DFT results

WMoN2 (P63/mmc), +1.5% biaxial strain in the (0001) plane by DFT-r2SCAN → electronic DOS in a window of about ±0.2 eV centered on the Fermi energy 0.336 states/eV per atom, avg. in-plane stress (+ = tension) 10.72 GPa
ReMoSe4, two-dimensional (2D) nanosheet by DFT-PBE → electronic DOS in a window of about ±0.2 eV centered on the Fermi energy 0.482 states/eV per atom
CdPb2SeTe2 (I4mm) by DFT-r2SCAN (remark: doubtful) → electronic DOS in a window of about ±0.2 eV centered on the Fermi energy 0.037 states/eV per atom
Al2Mn3La3C2 (P-4m2) by DFT-r2SCAN → electronic DOS in a window of about ±0.2 eV centered on the Fermi energy 0.619 states/eV per atom, near-E_F spin polarization -14.21 %, largest single-site spin moment (m_max) 3.868 Bohr magnetons
AgNi3Al4 (P4/mmm) by rSCAN → electronic DOS in a window of about ±0.2 eV centered on the Fermi energy 0.313 states/eV per atom
Ti2TaRu3 (P4/mmm) by DFT-PBEsol → electronic DOS in a window of about ±0.2 eV centered on the Fermi energy 0.550 states/eV per atom
InAgBa6 (P-6m2), under an applied pressure of 0.5 GPa by RPBE → electronic DOS in a window of about ±0.2 eV centered on the Fermi energy 1.292 states/eV per atom
TaZrC2 (P4/mmm) by revPBE → electronic DOS in a window of about ±0.2 eV centered on the Fermi energy 0.287 states/eV per atom, average Fermi velocity 7.447 10⁵ m/s
InBAsSb (R3m) by r2SCAN+rVV10 → electronic DOS in a window of about ±0.2 eV centered on the Fermi energy 0.324 states/eV per atom, average Fermi velocity 9.283 10⁵ m/s
BaAlPb (P-6m2) by vdW-DF2 → electronic DOS in a window of about ±0.2 eV centered on the Fermi energy 0.722 states/eV per atom, average Fermi velocity 4.635 10⁵ m/s
Co2RuSi6 (P-3m1) by DFT-PBE → electronic DOS in a window of about ±0.2 eV centered on the Fermi energy 0.335 states/eV per atom
SrPd2AsBi (I4mm), with the lattice vectors of SrPd2AsSb by DFT (LDA) → electronic DOS in a window of about ±0.2 eV centered on the Fermi energy 0.392 states/eV per atom